amorphous InGaZnO4 generated with a cooling rate of 270 K/ps, O atom (bonded to 2 In and 1 Ga; 3.69 Å from the defect) at interstitial H (charge -1; as a hydroxyl; nearest metals Zn at 2.4 Å, Ga at 2.4 Å, Ga at 2.8 Å, Ga at 3.4 Å and Ga at 3.6 Å) by r²SCAN (remark: such values missed their lab check; a learned potential made the glass; metals trap two of the electrons, and in HSE06 such forms are almost never as stable as charge +1; includes a lasting rearrangement of the glass; the sign means little, as η is near 1) -> quadrupole coupling C_Q of ¹⁷O -4.61 MHz, field-gradient asymmetry η 0.94